At the PBE0@PBE level, a freestanding sheet of SbBr3 (antimony tribromide) [R-3] (2 layers) shows an electron affinity (EA) of 3.32 eV.
At the DFT-PBEsol level, the (001) surface of HfZrO4 [P21/c] (8.0 Å film) shows an electron affinity (EA) of 2.99 eV.
According to DFT-PBE, the (100) surface of In3NAs2 [I-4m2] (4.1 Å film) has an electron affinity (EA) of 4.25 eV.
According to DFT-PBE, the (11-20) surface of CdHgSTe [R3m] (4.5 Å film) has an electron affinity (EA) of 3.97 eV.
According to TPSS, a freestanding sheet of ordered Sb2Se1.5Te1.5 (remark: doubtful) has an electron affinity (EA) of 4.60 eV.
According to r²SCAN+rVV10, a freestanding sheet of Sb2S2BrI [Pmn21] (1 layer) has an electron affinity (EA) of 3.79 eV.
At the HSE06@PBE level, the (11-20) surface of CaCd2As2 [P-3m1] (6.7 Å film) shows an electron affinity (EA) of 4.01 eV.
According to vdW-DF-C09, the (10-10) surface of Ga5AlN6 [P31m] (9.5 Å film) has an electron affinity (EA) of 3.87 eV.
According to PBE0, a freestanding sheet of ordered Cd0.5Mg0.5Cl2 [C2/m] (1 layer) has an electron affinity (EA) of 2.87 eV.
At the DFT-PBEsol level, the (110) surface of Li4BaP2 [I41/amd] (8.2 Å film) shows an electron affinity (EA) of 3.15 eV.
Experimentally, the (110) surface of AlSb (F-43m) has an electron affinity of 3.6 eV (single crystal, (110) face, 300 K). According to DFT-PBE, the (110) surface of AlSb [F-43m] (13.1 Å film) has an electron affinity (EA) of 4.20 eV.
According to HSEsol, a freestanding sheet of Hf2TiSnS8 has an electron affinity (EA) of 5.49 eV.
At the DFT-r2SCAN level, the (10-10) surface of wurtzite magnesium telluride [P63mc] (11.9 Å film) shows an electron affinity (EA) of 3.04 eV.
At the rev-vdW-DF2 level, a freestanding sheet of ordered W0.5Mo0.5Te2 [C2/m] (1 layer) shows an electron affinity (EA) of 3.89 eV.
According to DFT-PBE, the (11-20) surface of TaSiC2 [R3m] (6.4 Å film) has an electron affinity (EA) of 3.84 eV.
In experiments on SrO (Fm-3m), the electron affinity is 1 eV. According to DFT-PBEsol, the (001) surface of rock-salt strontium oxide (13.0 Å film) has an electron affinity (EA) of 1.12 eV.